Calculated properties

- O vacancy with added H near the amorphous La₂O₃/amorphous SiO₂ interface, z = 2.4 Å into amorphous La₂O₃, with z = 0 at interface 1: DFT-r2SCAN (remark: one site in one model; a lower structure may be missing; the passivant doesn't stay bonded at the defect; an unsure charge correction; its depth differs with its charge; not checked against measurements) energy released on binding a free H atom, with the Fermi level at the valence-band maximum of amorphous La₂O₃ 5.13 eV, energy required to remove the H atom to a free atom, with the Fermi level at midgap of amorphous La₂O₃ 3.27 eV
- near-interface V_O–H defect in the Al₂O₃/GaN(0001) stack, 2.7 Å from the Ga-face GaN (0001) interface (interface 1) into the amorphous Al₂O₃: HISS (remark: one site in one model; a nearby site is lower; a lower state of another sort isn't counted; not checked against measurements) binding energy Eb referenced to an isolated H atom, positive for a bound state, with the defect charge unchanged at 0 1.85 eV
- near-interface Ge DB (three Ge back bonds) with extra H in GeO₂/Ge(001), 1.5 Å deep in Ge, measured from interface 2: DFT-r2SCAN (remark: one site in one model; a lower structure may be missing; not checked against measurements) binding energy Eb referenced to an isolated H atom, positive for a bound state, with the defect charge unchanged at 0 3.10 eV, binding energy referenced to a single H atom in vacuum (p-type limit with EF at the Ge VBM, positive for exothermic binding) 2.93 eV, binding energy Eb with respect to a free H atom (EF at Ge mid-gap, Eb > 0 if bound) 2.80 eV, E_bind (isolated H atom reference, EF = E_CBM(Ge), > 0 if bound) 2.67 eV
- C substituting for O together with added H near the amorphous SiO₂/amorphous InGaZnO₄ interface (structural model 2), z = 3.7 Å into amorphous InGaZnO₄, with z = 0 at interface 1: DFT-HSE06 (remark: one site in one model; includes a wider rearrangement of the stack; an unsure charge correction; the passivant doesn't stay bonded at the defect; its depth differs with its charge; not checked against measurements) energy released on binding a free H atom, with the Fermi level at the valence-band maximum of amorphous InGaZnO₄ 4.68 eV, energy required to remove the H atom to a free atom, with the Fermi level at midgap of amorphous InGaZnO₄ 3.36 eV, hydrogen binding energy (positive when bound, relative to the free atom) for EF at the bottom of the conduction band of amorphous InGaZnO₄ 2.05 eV
- O vacancy with added H near the interface of SiO₂ on the polar faces of GaN, 1.4 Å from the N-face GaN (000-1) interface (interface 2) into the amorphous SiO₂: DFT-r2SCAN (remark: one site in one model; not checked against measurements) binding energy Eb referenced to an isolated H atom, positive for a bound state, with the defect charge unchanged at 0 1.04 eV
- Si vacancy containing added H near the interface of Si₃N₄ with the (001) face of Si, 3.8 Å deep in Si, measured from interface 1: HISS (remark: one site in one model; the defect moves or rebonds away from this site; includes a wider rearrangement of the stack; not checked against measurements) binding energy Eb referenced to an isolated H atom, positive for a bound state, with the defect charge unchanged at -2 2.22 eV
- substitutional nitrogen (N_O) with additional hydrogen near the a-Al₂O₃/a-InGaZnO₄ heterointerface, z = 2.7 Å into amorphous Al₂O₃, with z = 0 at interface 1: HISS (remark: one site in one model; includes a wider rearrangement of the stack; an unsure charge correction; the passivant doesn't stay bonded at the defect; its depth differs with its charge; not checked against measurements) binding energy Eb referenced to an isolated H atom, positive for a bound state, with the defect charge unchanged at +5 4.06 eV, energy released on binding a free H atom, with the Fermi level at the valence-band maximum of amorphous InGaZnO₄ 5.55 eV, energy required to remove the H atom to a free atom, with the Fermi level at midgap of amorphous InGaZnO₄ 4.06 eV
- N dangling bond (backed by two Si) with added H near the interface of Si₃N₄ on the polar faces of GaN, 2.5 Å from the N-face GaN (000-1) interface (interface 2) into the amorphous Si₃N₄: DFT-r2SCAN (remark: one site in one model; a lower structure may be missing; a form with H as a separate proton is probably lower; not checked against measurements) binding energy Eb referenced to an isolated H atom, positive for a bound state, with the defect charge unchanged at 0 4.10 eV, H BE w.r.t. isolated atom (Fermi level at GaN VB maximum, positive = bound) 2.97 eV
- oxygen vacancy with an added hydrogen atom near the interface of amorphous HfO₂ deposited on monolayer MoS₂, z = 1.1 Å into amorphous HfO₂, with z = 0 at interface 1: r2SCAN+rVV10 (remark: one site in one model; the defect moves or rebonds away from this site; includes a wider rearrangement of the stack; the passivant doesn't stay bonded at the defect; a broken-symmetry spin state; not checked against measurements) binding energy Eb referenced to an isolated H atom, positive for a bound state, with the defect charge unchanged at 0 2.89 eV
- N on Si's site with added H near the interface of nitrided SiO2 on Si(001), 7.6 Å into the Si from interface 1: DFT-HSE06 (remark: one site in one model; the passivant doesn't stay bonded at the defect; not checked against measurements) binding energy Eb referenced to an isolated H atom, positive for a bound state, with the defect charge unchanged at 0 2.94 eV, binding energy referenced to a single H atom in vacuum (p-type limit with EF at the Si VBM, positive for exothermic binding) 2.56 eV, binding energy Eb with respect to a free H atom (EF at Si mid-gap, Eb > 0 if bound) 2.94 eV, E_bind (isolated H atom reference, EF = E_CBM(Si), > 0 if bound) 2.71 eV
- C on O's site with added H near the interface of amorphous Al2O3 on amorphous InGaZn4O7, 6.6 Å into the amorphous InGaZn4O7 from interface 1: DFT-HSE06 (remark: one site in one model; a nearby site is lower; a lower state of another sort isn't counted; includes a wider rearrangement of the stack; an unsure charge correction; the passivant doesn't stay bonded at the defect; its depth differs with its charge; not checked against measurements) energy released on binding a free H atom, with the Fermi level at the valence-band maximum of amorphous InGaZn₄O₇ 4.96 eV, energy required to remove the H atom to a free atom, with the Fermi level at midgap of amorphous InGaZn₄O₇ 3.72 eV
- Zn on In's site with added H near the interface of amorphous Al2O3 on bixbyite In2O3(001), 3.9 Å into the bixbyite In2O3 from interface 1: HISS (remark: one site in one model; its depth differs with its charge; not checked against measurements) binding energy Eb referenced to an isolated H atom, positive for a bound state, with the defect charge unchanged at 0 5.03 eV, binding energy with respect to free atomic hydrogen for a mid-gap Fermi level in bixbyite-type In₂O₃ (positive means favourable) 4.67 eV, binding energy relative to an isolated H atom with the Fermi level at the conduction band minimum of bixbyite In₂O₃ (positive = bound) 2.89 eV
- indium dangling bond with two P neighbours and one O neighbour plus an added H atom, near a HfO₂/InP(001) (In-terminated) interface, within InP at 1.0 Å from interface 2, formed by HfO₂ and the lower InP(001) surface ending in a cation plane: DFT-HSE06 (remark: one site in one model; the carrier is trapped on other atoms nearby; a lower structure may be missing; a form with H as a separate proton is probably lower; not checked against measurements) binding energy Eb referenced to an isolated H atom, positive for a bound state, with the defect charge unchanged at 0 2.40 eV
- an O vacancy with added H near the interface of monoclinic HfO2(001) on amorphous SiO2, 0.5 Å into the monoclinic HfO2 from interface 2: DFT-HSE06 (remark: one site in one model; includes a wider rearrangement of the stack; not checked against measurements) binding energy Eb referenced to an isolated H atom, positive for a bound state, with the defect charge unchanged at +1 3.42 eV, binding energy (positive if bound) relative to a free H atom (Fermi level at mid-gap of monoclinic HfO2) 3.06 eV
- substitutional tungsten (W_Ga) with additional hydrogen near the a-HfO₂/a-InGaZnO₄ heterointerface, z = 2.8 Å into amorphous InGaZnO₄, with z = 0 at interface 1: DFT-HSE06 (remark: one site in one model; includes a wider rearrangement of the stack; an unsure charge correction; its depth differs with its charge; not checked against measurements) energy released on binding a free H atom, with the Fermi level at the valence-band maximum of amorphous InGaZnO₄ 5.41 eV, energy required to remove the H atom to a free atom, with the Fermi level at midgap of amorphous InGaZnO₄ 4.10 eV, hydrogen binding energy (positive when bound, relative to the free atom) for EF at the bottom of the conduction band of amorphous InGaZnO₄ 2.79 eV
- As on Ga's site with added H near the interface of Al2O3 on cation-terminated In0.5Ga0.5As(001), within In₀.₅Ga₀.₅As at 9.3 Å from interface 2, formed by Al₂O₃ and the lower In₀.₅Ga₀.₅As(001) surface ending in a cation plane: DFT-HSE06 (remark: one site in one model; not checked against measurements) binding energy Eb referenced to an isolated H atom, positive for a bound state, with the defect charge unchanged at 0 1.84 eV
- an O vacancy with added H near the interface of amorphous ZrO2 on amorphous Al2O3, 0.9 Å into the amorphous Al2O3 from interface 1: DFT-r2SCAN (remark: one site in one model; includes a wider rearrangement of the stack; not checked against measurements) binding energy Eb referenced to an isolated H atom, positive for a bound state, with the defect charge unchanged at 0 2.75 eV, hydrogen binding energy (positive when bound, relative to the free atom) for EF at the bottom of the conduction band of amorphous ZrO₂ 2.75 eV
- an O vacancy with added H near the interface of amorphous HfO2 on amorphous Al2O3, 0.9 Å into the amorphous Al2O3 from interface 1: HISS (remark: one site in one model; includes a wider rearrangement of the stack; not checked against measurements) hydrogen binding energy (positive when bound, relative to the free atom) for EF at the bottom of the conduction band of amorphous HfO₂ 4.09 eV
- substitutional As on the Si sublattice with added H, near the interface of HfO₂/SiO₂ on Si₀.₇₅Ge₀.₂₅(001) with the in-plane lattice constant of Si, 3.1 Å into Si₀.₇₅Ge₀.₂₅ from interface 1 (top (001) face of Si₀.₇₅Ge₀.₂₅, in contact with SiO₂): HISS (remark: one site in one model; the passivant doesn't stay bonded at the defect; not checked against measurements) H BE w.r.t. isolated atom (Fermi level at Si₀.₇₅Ge₀.₂₅ VB maximum, positive = bound) 0.93 eV, energy cost of removing the bound H as a free atom with EF at mid-gap of Si₀.₇₅Ge₀.₂₅ 1.39 eV, binding energy relative to an isolated H atom with the Fermi level at the conduction band minimum of Si₀.₇₅Ge₀.₂₅ (positive = bound) 1.97 eV
- In dangling bond (backed by two As and two O) with added H near the interface of Al2O3 on In-terminated InAs(001), 1.0 Å below interface 1 on the InAs side, top Al₂O₃/cation-terminated InAs(001) interface: DFT-HSE06 (remark: one site in one model; a lower structure may be missing; a form with H as a separate proton is probably lower; not checked against measurements) H BE w.r.t. isolated atom (Fermi level at InAs VB maximum, positive = bound) 0.37 eV, energy cost of removing the bound H as a free atom with EF at mid-gap of InAs 0.49 eV
- substitutional carbon (C_O) with additional hydrogen near the a-Al₂O₃/a-InGa₃Zn₂O₈ heterointerface, z = 1.0 Å into amorphous InGa₃Zn₂O₈, with z = 0 at interface 1: DFT-HSE06 (remark: one site in one model; includes a wider rearrangement of the stack; the passivant doesn't stay bonded at the defect; its depth differs with its charge; not checked against measurements) binding energy Eb referenced to an isolated H atom, positive for a bound state, with the defect charge unchanged at +2 2.72 eV
- B on Si's site with added H near the interface of HfO2 on Si(001), 3.1 Å into the Si from interface 1, the upper (001) face of Si against HfO2: DFT-HSE06 (remark: one site in one model; not checked against measurements) binding energy Eb referenced to an isolated H atom, positive for a bound state, with the defect charge unchanged at -1 1.09 eV
- nitrogen dangling bond with two Si neighbours and one Ga neighbour plus an added H atom, near the interface of Si₃N₄ grown on the polar faces of Al₀.₂₅Ga₀.₇₅N, interface 1, a-Si₃N₄ on the metal face of Al₀.₂₅Ga₀.₇₅N(0001), 1.1 Å into the Si₃N₄: HISS (remark: one site in one model; a lower structure may be missing; not checked against measurements) binding energy Eb referenced to an isolated H atom, positive for a bound state, with the defect charge unchanged at 0 4.32 eV, energy cost of removing the bound H as a free atom with EF at mid-gap of Al₀.₂₅Ga₀.₇₅N 4.16 eV, binding energy relative to an isolated H atom with the Fermi level at the conduction band minimum of Al₀.₂₅Ga₀.₇₅N (positive = bound) 1.86 eV
- an O vacancy with added H near the interface of amorphous Al2O3 on SnO(001), 2.7 Å into the SnO from interface 1: HSE06+D3(BJ) (remark: one site in one model; not checked against measurements) binding energy Eb referenced to an isolated H atom, positive for a bound state, with the defect charge unchanged at 0 1.99 eV